* IrPtSi2 (Pmn2_1), (1 0 0) slab, 5.3 Å film: LDA electronic density of states near the Fermi level (within about 0.4 eV) 0.423 states/eV per atom
* SnGeO4 (P-42_1m), (1 0 0) slab, 6.9 Å film: PBEsol ⟨dNN⟩ 1.891 Å, extent of the slab's atomic coordinates along the surface normal 6.703 Å, shortest interatomic distance 1.808 Å
* Pd3B (Pnma), carbon substitutional on boron, 25% C: PBEsol electronic density of states near the Fermi level (within about 0.4 eV) 0.417 states/eV per atom
* PbSnTe2 (P4/mmm), (1 1 0) slab, 6.4 Å film: SevenNet-l3i5 (machine-learned potential) E_surf 0.1 J/m^2
* 1T-TaS2: r2SCAN+D3(BJ) electronic density of states near the Fermi level (within about 0.4 eV) 0.446 states/eV per atom
* TaNbP4 (Cm): PET-OMat-S (machine-learned potential) V/N 16 A^3/atom
* Y2Sc2Si3 (P-6m2): r2SCAN GH 25.74 GPa, modulus of elasticity (Hill average) 68.21 GPa, c11 109.5 GPa, c12 64.66 GPa, c13 43.54 GPa, c33 78.78 GPa
* Mg14AgSb (P-6m2), neutral vacancy on the magnesium sublattice (next to 10 Mg and 2 Sb), 32-atom cell, from the pure elements: PBEsol formation energy 0.6 eV
* SiO2 (C2): HSE03 theoretical largest eigenvalue gap in the neighborhood of the Fermi level 7.079 eV, theoretical gap between the highest occupied and lowest unoccupied levels 7.079 eV [experiment: SiO2 (quartz, P3121): band gap = 9.0 eV (approximate)]
* K3AuSi3Ge (Pmn21): r2SCAN average distance from Si to its 4 nearest neighbors 2.483 Å
* Ta2HfSi6 (C222), (0 0 1) slab, 19.9 Å film: PBE WF 4.3 eV
* Cu (Fm-3m), Pd substituting for Cu, 1 in 27: MACE-MPA-0 (machine-learned potential) substitution energy E_sub -0.4 eV
* Mg5SSe3Te (Imm2), (1 0 0) slab, 4.3 Å film: PBE ionization energy 5.7 eV
* LiH2N (C2): PBE0@PBE theoretical largest eigenvalue gap in the neighborhood of the Fermi level 5.638 eV, theoretical gap between the highest occupied and lowest unoccupied levels 5.638 eV
* NaLiNb2O6 (R3): HSE06@PBE theoretical largest eigenvalue gap in the neighborhood of the Fermi level 5.977 eV, theoretical gap between the highest occupied and lowest unoccupied levels 5.977 eV
* NbAs (I4_1md), (1 0 0) slab, 5.2 Å film: PBE WF 4.4 eV